## IrInO4 (P21/c, No. 14)
MS0 results
density of states within about 0.4 eV of the Fermi energy: 0.490 states/eV per atom

## Ta2Co3Al3 (P-4m2, No. 115)
PBEsol+DMFT results
maximum PM-phase persistent d-shell moment: 0.489 Bohr magnetons
largest instantaneous d-electron local moment: 1.514 Bohr magnetons